Q: What does PBEsol+DMFT give for GeSi5V3 (C2, monoclinic)?
A: The largest long-lived d-shell local moment in the paramagnetic state is 0.228 Bohr magnetons, the maximum short-time (τ = 0) d-shell moment is 1.843 Bohr magnetons and the mass enhancement m*/m is 1.225.